Simulation summary

Cd2AuZn3 (R-3m) by PBEsol -> density of states N(E) averaged over approximately E_F ± 0.2 eV 0.247 states/eV per atom, free-carrier plasma energy averaged over all directions 6.780 eV, ħω_p,ab 7.201 eV, ħω_p,c 5.848 eV, ρ_0λ averaged over transport directions 13.23 10⁻¹⁶ Ω m², basal-plane ρλ 12.02 10⁻¹⁶ Ω m²
TaMoB2 (Amm2) by OFR2 -> density of states N(E) averaged over approximately E_F ± 0.2 eV 0.378 states/eV per atom, average band velocity magnitude at E_F 5.638 10⁵ m/s
Li2PdAl (F-43m), with the lattice vectors of Li2PdIn by r2SCAN -> density of states N(E) averaged over approximately E_F ± 0.2 eV 0.390 states/eV per atom, average band velocity magnitude at E_F 8.415 10⁵ m/s
Mg4CuAg2 (R-3m) by TASK -> density of states N(E) averaged over approximately E_F ± 0.2 eV 0.253 states/eV per atom
Nb2N (P6_3/mmc), with the lattice vectors of Mo2N by HSE06 -> density of states N(E) averaged over approximately E_F ± 0.2 eV 0.358 states/eV per atom
SrAu2In (R-3m) by SCAN -> density of states N(E) averaged over approximately E_F ± 0.2 eV 0.422 states/eV per atom, average band velocity magnitude at E_F 9.114 10⁵ m/s
Y3PtNi2 (P4/mmm) by PBEsol+SOC -> density of states N(E) averaged over approximately E_F ± 0.2 eV 0.656 states/eV per atom
VPSe (Immm), with the lattice vectors of NbPSe by r2SCAN -> density of states N(E) averaged over approximately E_F ± 0.2 eV 0.463 states/eV per atom, spin polarization near the Fermi level 72.46 %, max. atomic spin moment m_s 1.134 μB
La2ZrN3 (P-3m1) by r2SCAN+SOC -> density of states N(E) averaged over approximately E_F ± 0.2 eV 0.236 states/eV per atom
Zr2TiNbGe2 (P-4m2) by HSE06 -> density of states N(E) averaged over approximately E_F ± 0.2 eV 0.414 states/eV per atom
Ca2Fe2OS2F2 (I4/mmm) by r2SCAN (remark: doubtful: the run may have ended in a false, metastable or unconverged electronic or spin state) -> density of states N(E) averaged over approximately E_F ± 0.2 eV 0.243 states/eV per atom, spin polarization near the Fermi level -99.46 %
Mn3GaN (Pm-3m) by BEEF-vdW (remark: doubtful: the cells may be in different spin or electronic states, so their differences needn't come from the stated change) -> density of states N(E) averaged over approximately E_F ± 0.2 eV 0.778 states/eV per atom